DFT results

rev-vdW-DF2 run on adsorbed NH₃ on Me-amd-precovered (2.5 nm⁻²) Rh(111), 1.57 nm² cell, Me-amd: N,N'-dimethylacetamidinate finished: d_min(N–Rh), adsorbate N to surface Rh = 2.14 Å, longest intra-adsorbate N-H bond length = 1.03 Å